F-loss channel forming CHI2⁻ in DEA to gaseous CHFI2 by ωB97M-V//ωB97X-D3(BJ) (remark: not checked against measurements) → thermochemical onset at 0 K 2.58 eV
aminated monoclinic HfO2(001), with 3.8 bridging NH2 and 3.8 bridging OH per nm², surface O atom (bonded to 2 Hf, and to Hf of the adsorbate; accepting an H bond from O; 0.4 Å below the adsorbate-free surface's top heavy atom) beside the adsorbed product of the step N-H* + Hf(NMe2)4 → N-Hf(NMe2)3* + HNMe2, coverage 0.95 per nm² by r2SCAN+rVV10 (remark: the surface is metastable, as it has a lower form; the product may have lower forms) → shortest O–Hf bond 2.06 Å, largest bonded O–Hf distance 2.09 Å, O–Hf bond length to the adsorbate 2.23 Å, length of the hydrogen bond accepted from oxygen, measured between H and the acceptor 1.79 Å
3R-stacked bilayer MoSe2 (AbA BcB), in-plane lattice strained +1% along both axes, site letters run upward, cations lowercase and anions uppercase by r2SCAN+rVV10 (remark: not checked against measurements) → interlayer charge transfer (electrons moved from the lower to the upper layer) 1.59 ×10¹² cm⁻²
amorphous In-Ga oxide (In:Ga = 1:2), O atom (neighbours Ga at 1.83 Å (which has 4 O), In at 2.05 Å (5 O), In at 2.14 Å (6 O); 2.39 Å from the defect) at an O vacancy holding two H (charge 0; as two H on metals; the missing O was bonded to 4 Ga; nearest metals Ga at 1.6 Å, Ga at 2.1 Å, Ga at 2.3 Å, Ga at 2.3 Å and Ga at 3.2 Å) by HSE06 ΔSCF on r2SCAN geometries (remark: not checked against measurements; a learned potential made the glass) → O 1s core-level shift (CLS) from the mean O binding energy in the pristine film -0.12 eV
N2H4 adsorbed on Rh(111) precovered with 1.9 acac per nm², 1.57 nm² cell, acac: acetylacetonate by rev-vdW-DF2 → nearest surface Rh distance from adsorbate N 2.11 Å, maximum N-H bond length within the adsorbate 1.04 Å, d(N–N) in the adsorbate 1.46 Å
α-quartz SiO2 in P3221, Ga on Si's site, charge +1, spin 1, about C1 symmetry by DD-PBE0 on HSE06 geometries (remark: HSE06, which gave the structure, may spread the hole too far) → net unpaired spin on all gallium atoms combined -0.01 electrons, net unpaired spin on all oxygen atoms combined 2.04 electrons, net unpaired spin on all silicon atoms combined -0.03 electrons
ZnInGaO4 in R3m, Bi on the Zn site (Bi_Zn) by DD-RSH-CAM → dNN(Bi–O) at q = +3 1.98 Å, Δr(Bi) from the lattice site, q = +3 0.06 Å, dNN(Bi–O) at q = +2 2.08 Å, Δr(Bi) from the lattice site, q = +2 0.01 Å, dNN(Bi–O) at q = +1 2.17 Å, Δr(Bi) from the lattice site, q = +1 0.03 Å
hydrogenated amorphous silicon carbonitride (a-SiCN:H, 21 at.% H, Si46N32C26H28 cell), one Xe atom by PBE0-D3(BJ) on r2SCAN+rVV10 geometries (remark: not checked against measurements; the glass is a bond-switching model; in some cells counted from a lower form of the glass) → median over 5 cells of the minimum solution energy (relative to the free gas, negative if bound) -0.35 eV
amorphous multicomponent oxide with In, Ga and Zn cations in a mole ratio of 5:1:3, O atom (bonded to 1 In and 3 Zn at 1.92 to 2.25 Å), sample 3, generated by quenching, no defect introduced by r2SCAN with semicore states (remark: such values missed their lab check; a learned potential made the glass) → ¹⁷O C_Q 2.99 MHz
wurtzite AlN co-doped with Mg (16.7% of cation sites) and Si (16.7% of cation sites), zero pressure, one Al32Mg8Si8N48 SQS by HSE06 hybrid DFT (remark: the same calculation in r2SCAN+rVV10 missed its lab check) → electromechanical coupling coefficient k_t² 6.8 %
a free-standing (100) film of 6 cation layers cut from polar orthorhombic (Pca21) ZrO2, polar axis c, 1×2 cell, bare, doped with 2 N for O and 1 O vacancy per 51 Å² cell, dopants in the middle layers by r2SCAN+rVV10 (remark: not checked against measurements; the doped film is only metastable; the k-mesh can miss a band edge) → higher of the two faces' vacuum levels minus the valence band edge energy 7.20 eV, ionization potential (IP) at the face with the lower vacuum level 7.03 eV, electron affinity referenced to the higher of the slab's two vacuum levels 3.79 eV, electron affinity of the surface with the lower vacuum level 3.63 eV, calculated VBM–CBM gap (counting any surface states) 3.41 eV
SiHF2 adsorbate on Mo(110) by r2SCAN+rVV10//rev-vdW-DF2 (remark: the same calculation in rev-vdW-DF2 missed its lab check) → E_form (ref. HF(g), SiH4(g), H2(g)) -4.44 eV